First-principles data

bond scission of adsorbed MoOI2 that gives MoOI* and I* on molybdenum (321)
functional: harmonic transition-state theory on r2SCAN+rVV10//rev-vdW-DF2
remark: the same calculation in rev-vdW-DF2 missed its lab check on barriers; a bond is so stretched that an adsorbate may be little more than its pieces
log10(k_1/s⁻¹), forward step, T = 200 °C: 11.5
log10(k_1/s⁻¹), forward step, T = 300 °C: 11.6
log10(k_1/s⁻¹), forward step, T = 400 °C: 11.7

reaction Ru(tmm)* + O* → Ru(CH2C(CH)CH2)* + OH* on Ru(10-15), tmm: trimethylenemethane
functional: harmonic transition-state theory on r2SCAN+rVV10//rev-vdW-DF2
remark: the same calculation in rev-vdW-DF2 missed its lab check on barriers
log10 of the forward rate constant in s⁻¹ at 200 °C, per site at unit coverages: -5.9
log10 of the forward rate constant in s⁻¹ at 300 °C, per site at unit coverages: -2.7
log10 of the forward rate constant in s⁻¹ at 400 °C, per site at unit coverages: -0.4
log10 of the backward rate constant in site⁻¹ s⁻¹ at 300 °C and unit coverages: -0.9